Computed values

Y2Cu3Si in R-3m by r2SCAN meta-GGA => ab-plane electron-phonon resistivity at room temperature 47.13 uOhm cm, c-axis resistivity due to electron-phonon scattering at room temperature 31.02 uOhm cm, λep 0.556, electron mean free path at room temperature 3.931 nm
Ag-Sn compound AgSn2 in Fm-3m, #225, -1.6% biaxial strain in the (111) plane by HSE06 hybrid DFT => lowest optical phonon frequency at Γ (imaginary shown as negative) 76.91 cm^-1
ordered In0.25Al0.75N in P3m1, #156, at 8 GPa by GW (G0W0@r²SCAN) => calculated bandgap 3.0 eV
Sb3AlSe2S2Te2 in Cm by DFT-LDA (remark: doubtful: it includes the strain energy of another functional's geometry) => E_f -0.3 eV atom⁻¹
Ca-Pt-Zn-Al compound CaPtZnAl2 in I4mm, #107 by DFT (PBEsol) => E_f -0.6 eV atom⁻¹
TiNiSi2 in Pmn21 by rSCAN => D(E) averaged from about 0.2 eV below to about 0.2 eV above EF 0.341 states/eV per atom
Ti-Sn compound Ti3Sn in Pm-3m, #221, +1% uniaxial strain along [111] by r2SCAN meta-GGA => lowest optical phonon frequency at Γ (imaginary shown as negative) 158.4 cm^-1
Sn2SiGe2 in R3m, at 6 GPa by HSE06 hybrid DFT => D(E) averaged from about 0.2 eV below to about 0.2 eV above EF 0.077 states/eV per atom